First-principles data

formula & space group & case & theory & remark & result \\
\hline
HfP2 & Pnma & DFT-r2SCAN optimised structure, b0 < a0 < c0 & r2SCAN & - & ballistic conductance per area (across the (001) plane) 0.0785 ×10¹⁵ S/m²; ballistic conductance per area (across the (100) plane) 0.156 ×10¹⁵ S/m²; ballistic conductance per area (across the (010) plane) 0.121 ×10¹⁵ S/m²; ballistic conductance per area (across the (110) plane) 0.134 ×10¹⁵ S/m²; ballistic conductance per area (across the (101) plane) 0.138 ×10¹⁵ S/m²; ballistic conductance per area (across the (011) plane) 0.118 ×10¹⁵ S/m² \\
LiRh3 & Imm2 & geometry optimized at the r²SCAN level, axis convention a < c < b & HSE06 & - & ballistic conductance per area (across the (001) plane) 1.06 ×10¹⁵ S/m²; ballistic conductance per area (across the (100) plane) 1.39 ×10¹⁵ S/m²; ballistic conductance per area (across the (010) plane) 0.694 ×10¹⁵ S/m²; ballistic conductance per area (across the (110) plane) 1.37 ×10¹⁵ S/m²; ballistic conductance per area (across the (101) plane) 1.31 ×10¹⁵ S/m²; ballistic conductance per area (across the (011) plane) 1.03 ×10¹⁵ S/m² \\
Li2La2Si3 & Cmcm & geometry optimized at the r²SCAN level, axis convention a < c < b & r2SCAN & - & ballistic conductance per area (across the (001) plane) 0.104 ×10¹⁵ S/m²; ballistic conductance per area (across the (100) plane) 0.0995 ×10¹⁵ S/m²; ballistic conductance per area (across the (010) plane) 0.0581 ×10¹⁵ S/m²; ballistic conductance per area (across the (110) plane) 0.0988 ×10¹⁵ S/m²; ballistic conductance per area (across the (101) plane) 0.102 ×10¹⁵ S/m²; ballistic conductance per area (across the (011) plane) 0.101 ×10¹⁵ S/m² \\
o-ZrRuP & - & DFT-r2SCAN optimised structure, b0 < a0 < c0 & PBEsol & - & ballistic conductance per area (across the (111) plane) 0.428 ×10¹⁵ S/m² \\
Heusler Pd2HfAl & Fm-3m & - & LAK & not checked against measurements; the lattice has imaginary phonons at 295 K in one or more functionals & ballistic conductance per area (across the (001) plane) 0.560 ×10¹⁵ S/m²; ballistic conductance per area (across the (110) plane) 0.635 ×10¹⁵ S/m²; ballistic conductance per area (across the (111) plane) 0.681 ×10¹⁵ S/m²; ballistic conductance per area (mean over all planes) 0.633 ×10¹⁵ S/m² \\
PtPb3Bi & P4_2/mnm & structure optimized with r2SCAN & r2SCAN & without dispersion, so weakly bound layers or chains may lie too far apart & ballistic conductance per area (across the (001) plane) 0.430 ×10¹⁵ S/m²; ballistic conductance per area (across the (100) plane) 0.284 ×10¹⁵ S/m²; ballistic conductance per area (across the (110) plane) 0.279 ×10¹⁵ S/m²; ballistic conductance per area (across the (101) plane) 0.420 ×10¹⁵ S/m²; ballistic conductance per area (across the (111) plane) 0.408 ×10¹⁵ S/m² \\
Re3B & Cmcm & - & PBEsol & not checked against measurements; the lattice has imaginary phonons at 295 K in one or more functionals & ballistic conductance per area (across the (001) plane) 0.833 ×10¹⁵ S/m²; ballistic conductance per area (across the (100) plane) 0.928 ×10¹⁵ S/m²; ballistic conductance per area (across the (010) plane) 0.558 ×10¹⁵ S/m²; ballistic conductance per area (across the (110) plane) 0.907 ×10¹⁵ S/m²; ballistic conductance per area (across the (101) plane) 0.942 ×10¹⁵ S/m²; ballistic conductance per area (across the (011) plane) 0.780 ×10¹⁵ S/m² \\
Pt3Ga & P4/mbm & structure optimized with r2SCAN & r2SCAN & - & ballistic conductance per area (across the (001) plane) 0.395 ×10¹⁵ S/m²; ballistic conductance per area (across the (100) plane) 0.521 ×10¹⁵ S/m²; ballistic conductance per area (across the (110) plane) 0.520 ×10¹⁵ S/m²; ballistic conductance per area (across the (101) plane) 0.505 ×10¹⁵ S/m²; ballistic conductance per area (across the (111) plane) 0.505 ×10¹⁵ S/m² \\